Computed values

We ran r²SCAN on an O atom (bonded to 1 In and 2 Zn; 3.45 Å from the defect) at an O vacancy (charge +2; the missing O was bonded to 1 In and 3 Zn; nearest metals Zn at 2.0 Å, Zn at 2.1 Å, In at 2.3 Å, Zn at 2.6 Å and In at 3.2 Å) in InGaZnO4 in the amorphous state (remark: not checked against measurements; a learned potential made the glass; without the cell's charged background, about 0.2 eV higher per unit of positive charge; with the core hole its sign may differ) and found that its initial-state O 1s core-level shift (CLS) from the mean O binding energy in the defect-free film is 0.01 eV and its initial-state ΔBE(O 1s) vs. the same atom without the defect is 0.67 eV.